* CuMnTeSe (R3m): HSE06 computed band-gap energy 0.00 eV
* Zr5Si2Te (I4/mcm): r²SCAN (remark: metallic, and in good metals electrons carry most of the heat) Pugh's ratio B/G 1.54, longitudinal sound velocity vL 6.08 km s⁻¹, shear sound velocity 3.59 km s⁻¹, mean sound velocity vm 3.97 km s⁻¹, θD 435 K, minimum lattice contribution to the thermal conductivity 1.0 W/(m K)
* KGdMgSe₃ (Cmcm): r2SCAN+rVV10 density-of-states mass of conduction electrons 15 m₀, effective density of states at the conduction band edge at 300 K 1.5e+21 per cm³, gap to the next-higher conduction band in the same spin channel 0.00 eV, mh 1.8 m₀, hole density-of-states effective mass 4.5 m₀, effective density of states at the valence band edge at 300 K 2.4e+20 per cm³
* ZnAlPSe (R3m): r²SCAN E_form -0.79 eV per atom
* Al₃AsSe₃ (Cm): r2SCAN+rVV10 EFG Vzz (As) 2.78 ×10²¹ V/m², (Vxx − Vyy)/Vzz at the As site 0.94, absolute value of eQV_zz/h at the arsenic nucleus 20.9 MHz, highest-frequency As NQR line 11.9 MHz
* Ca₃LaMg₂ (Pmc2₁): r²SCAN worst-axis ρ0λ 30.7 ×10⁻¹⁶ Ω m², degree of spin polarization of the current 5 %
* Rh4CuAl5 (P4/mmm): r²SCAN absorptive part of the interband relative permittivity at 0.5 eV 31, absorptive part of the interband relative permittivity at 0.75 eV 29, absorptive part of the interband relative permittivity at 1 eV 31, absorptive part of the interband relative permittivity at 1.25 eV 34, absorptive part of the interband relative permittivity at 1.5 eV 30, absorptive part of the interband relative permittivity at 2 eV 15
* MnZn₁₅ (P-6m2): r²SCAN total magnetic moment per atom 0.21 μB per atom
* UHO (F-43m): r²SCAN plasma frequency ωp 1.27 eV, Fermi velocity vF (rms) 1.34 ×10⁵ m/s, ρ·λ 45.4 ×10⁻¹⁶ Ω m², degree of spin polarization of the current 100 %
* Rb₂CdH₄ (Pnma): r²SCAN density-of-states mass of conduction electrons 1.5 m₀, effective density of states at the conduction band edge at 300 K 4.5e+19 per cm³, CB1–CB2 separation 0.00 eV, mh 2.2 m₀, hole density-of-states effective mass 3.7 m₀, effective density of states at the valence band edge at 300 K 1.8e+20 per cm³
* BaLa₂(Te₃O₈)(TeO₃)₂ (C2/c): r²SCAN Pugh's ratio B/G 1.79, longitudinal sound velocity vL 3.85 km s⁻¹, shear sound velocity 2.18 km s⁻¹, mean sound velocity vm 2.42 km s⁻¹, θD 282 K, minimum lattice contribution to the thermal conductivity 0.70 W/(m K)
* V₂MnRu₅ (I4/mmm): r²SCAN absolute value of eQV_zz/h at the manganese nucleus 3.11 MHz, highest-frequency Mn NQR line 0.932 MHz
* C5H3Ag2N3O5 (P21/c): HSE06 computed band-gap energy 3.02 eV
* K₃NdSm₂Te₆ (C2/m): r2SCAN+rVV10 electron effective mass along the b axis 0.41 m₀, effective electron mass in the a direction 0.41 m₀, effective electron mass along c* 0.71 m₀
* C₃H₆KNO₅ (P2₁/c): HSE06 computed min. direct gap 6.19 eV, computed E_gap with SO coupling 6.19 eV
* Bi₂ZnO₄ (C2/m): r2SCAN with spin–orbit coupling SOC-induced valence-band spin splitting 0.00 meV, valence-band spin-splitting constant 0.00 eV Å, magnitude of the conduction-band spin splitting 0.00 meV, conduction-band spin-splitting coefficient α 0.00 eV Å
* SrCdAsH (P6₃mc): r²SCAN energy above the ground-state hull 0.0 meV/atom, cohesive energy per atom 2.79 eV per atom, ρ_calc 5.16 g/cm³
* C₁₂H₈CuI₂N₂O₄ (P2₁/c): r2SCAN+rVV10 shifted to the HSE06 gap direct absorption onset at α = 1 μm⁻¹ 3.69 eV, computed onset–gap separation (E_onset − E_gap) 0.33 eV, direct absorption onset at α = 10 μm⁻¹ 4.22 eV, linear absorption coefficient (direct transitions, 589 nm) 0.00 per μm, η_max of an ideal 0.5 μm thick solar cell (direct transitions only) 0.5 %
* Ag₄Al₅ (C2/m): r²SCAN ratio of absorption cross-section to particle volume for a small sphere suspended in water at wavelengths of 400 to 700 nm 12 μm²/μm³, ratio of absorption cross-section to particle volume for a small sphere suspended in water at wavelengths of 700 to 1350 nm 1.8 μm²/μm³
* CoIr₂Ga₄ (R-3m): r²SCAN density of states at the Fermi level with spin-orbit coupling 0.42 per eV per atom
* Sn₈Te₄Se₃S (R-3m): r2SCAN+rVV10 shear elastic modulus 32.0 GPa, Young's modulus E 79.5 GPa, Poisson coefficient 0.24, ρ_calc 6.24 g/cm³, bulk modulus B 51.7 GPa, AU 2.1
* TiRuPtGa (I-4m2): r²SCAN reflectivity for light of wavelength 450 nm 56 %, reflectivity for light of wavelength 550 nm 52 %, reflectivity for light of wavelength 633 nm 52 %, reflectivity for light of wavelength 650 nm 52 %
* SrMgPdAg (R3m): r²SCAN volume 24.6 Å^3/atom
* Ca₂CoSn₂ (C2/m): r²SCAN maximum spin moment within an atomic sphere 1.80 μ_B
* Y₅Os₄Ge₁₀ (P4/mbm): r²SCAN avg. Bader charge (Y) 1.71 e, avg. Bader charge (Os) -1.17 e, avg. Bader charge (Ge) -0.39 e
* Pb2GdTaO6 (C2/m): r2SCAN shifted to the HSE06 gap refractive index n (λ → ∞) 2.35, high-frequency dielectric constant ε∞ 5.53, refractive index at 589 nm 2.45, static electronic birefringence 0.047, optical birefringence at 589 nm 0.062, Abbe coefficient 19
* Na₆WP₄ (P6₃mc): r²SCAN hole effective mass mh* in the (001) plane 2.8 m₀, effective hole mass along the crystallographic c axis 1.9 m₀
* CsBiCo₂Br₈ (R-3): r2SCAN+U+rVV10 me* 12.00 m₀
* ScRuPdAl (F-43m): r²SCAN mean Bader basin volume V_Bader of Sc 9.4 Å^3, mean Bader basin volume V_Bader of Ru 22.3 Å^3, mean Bader basin volume V_Bader of Pd 20.9 Å^3, mean Bader basin volume V_Bader of Al 7.9 Å^3
* HfZr₂Ni₂Pd₂As₄ (Pm): r²SCAN density of states at the Fermi level with spin-orbit coupling 0.12 per eV per atom
* PtAu₈ (I4/mmm): r²SCAN plasma frequency ωp 6.84 eV, Fermi velocity vF (rms) 11.0 ×10⁵ m/s, ρ·λ 12.2 ×10⁻¹⁶ Ω m², ωp,min 6.25 eV, ħω_p (max) 7.12 eV, ρλ product along the best axis 11.4 ×10⁻¹⁶ Ω m²
* PuRu₃B₂ (P6/mmm): r²SCAN nearest-neighbour Ru–B distance 2.18 angstrom, smallest plutonium–plutonium separation d_min 2.95 angstrom